Computed values

crystal; space group; functional; remark; incompressibility [GPa]
monoclinic Sr2MnBiO6; C2/m, monoclinic; MACE-MPA-0 (machine-learned potential); -; 112
AgCu2AuSn2; Cmcm; DFT-PBEsol; -; 100
triclinic Zn3Hg5Se4Te4; P1, triclinic; PET-OMAD-S (machine-learned potential); -; 45
monoclinic CaMgNi3O8; Cm, monoclinic; SevenNet-0 (machine-learned potential); -; 100
V11Fe; Immm; DFT-PBEsol; -; 207
triclinic In2Al3GaAs4Sb2; P1, triclinic; DFT-PBEsol; doubtful: it relaxed to a cell whose proportions differ from the given one's by over 8%; 60
tetragonal MgCdS2; P-4m2, tetragonal; PBEsol0; -; 64
hexagonal Ti6BP2; P-62m, hexagonal; PET-OMat-S (machine-learned potential); -; 152
Hf2ZrCoCu2Al3; Amm2; DFT-PBEsol; -; 144
monoclinic Au4Cu2LiZn2; C2/m, monoclinic; PET-OMAD-S (machine-learned potential); -; 127
orthorhombic Zn6Te5Se; I222, orthorhombic; SevenNet-l3i5 (machine-learned potential); -; 52
trigonal Al2BPAs2; P3m1, trigonal; DFT-r2SCAN; -; 88
orthorhombic Co4Ni5Pt; Amm2, orthorhombic; PET-OMat-S (machine-learned potential); -; 192
monoclinic Co3Ni2O8; C2/m, monoclinic; MACE-MPA-0 (machine-learned potential); -; 153
tetragonal La4In2O; I4/mmm, tetragonal; DFT-r2SCAN; -; 56
tetragonal CaY4Pt5; P4/mmm, tetragonal; PET-OMAD-S (machine-learned potential); -; 99
orthorhombic Y2TaNb3Ge4; C222, orthorhombic; PET-OMAD-S (machine-learned potential); -; 125
tetragonal AgHg2GaS4; I-42m, tetragonal; DFT-PBEsol; -; 65
monoclinic Sc3GeTe2; C2/c, monoclinic; PET-OMat-S (machine-learned potential); -; 65
La2Pd6SnGe; C2/m; DFT-r2SCAN; -; 92
orthorhombic Ti5ReMo2; Pmm2, orthorhombic; PET-OMAD-S (machine-learned potential); -; 142
monoclinic Fe3Co2Pt4; C2/m, monoclinic; PET-OMat-S (machine-learned potential); -; 222
monoclinic Pt10GeSi4; C2/m, monoclinic; PET-OMat-S (machine-learned potential); -; 197
La5YP2As4; C2/m; PET-OMat-S (machine-learned potential); -; 67